Computed values

V5Ge4 (P212121) | r2SCAN | density: 6.83 g/cm³ | energy above competing phases: 77 meV/atom | cohesive energy: 4.62 eV/atom | states at Fermi level: 0.44 per eV per atom
Ge1 O8 Sn6 (F-43m) | r2SCAN+rVV10 | volume: 19.0 Å³/atom
As1 Ba2 Ho1 O6 (Fm-3m) | r2SCAN | volume: 13.7 Å³/atom
Zr-Nb compound ZrNb4 (C2/m) | r2SCAN | density: 8.13 g/cm³ | energy above competing phases: 64 meV/atom | cohesive energy: 6.22 eV/atom | states at Fermi level: 1.49 per eV per atom